In3AlN4 [Pm], +1.5% biaxial strain in the (100) plane, other dimensions held by r²SCAN → mean nearest-neighbour (NN) spacing 2.040 Å, d$_{min}$(N–first shell) 1.896 Å, longest N–neighbour distance in the first coordination sphere 2.257 Å
Mg2Cd2Se3Te [Cm], +2.4% biaxial strain in the (001) plane by PBE+D3(BJ) → V/N 29.0 Å^3/atom
Sn$_2$ZnO$_3$ [Cmm2] by r²SCAN → calculated bandgap 0.98 eV
zinc-blende GaAs [F-43m] by GGA-PBE → calculated bandgap 0.38 eV [experimental value: band gap 1.43 eV (bulk)]
CdNi$_2$Br$_6$, freestanding sheet, uniaxially strained in-plane by -2%, normal to a shortest lattice vector by GGA-PBEsol → maximum atom-resolved spin moment 1.338 μB, energy difference ΔE with respect to the unstrained lattice 2.213 meV per atom, 2D uniaxial stress σ (positive in tension) -0.806 N/m
α-BiBO [C2], +2.25% biaxial strain parallel to (100), zero out-of-plane strain by GGA-PBEsol → conduction-band effective mass 0.97 m_e
cubic CsHgCl$_3$ [Pm$\bar{3}$m], uniaxial [110] strain of +1.5% by MACE-MPA-0 (machine-learned potential) (remark: without LO-TO splitting) → ω$_{max}$(Γ) 192 1/cm
Ta$_2$NbAl$_9$ [C2/m] by r²SCAN → mass per unit volume 6.169 g/cm^3, mean nearest-neighbour (NN) spacing 2.708 Å, a 13.79 Å, b-axis lattice constant 5.420 Å, c 5.050 Å, ∠(a, c) of the conventional cell 95.70 degrees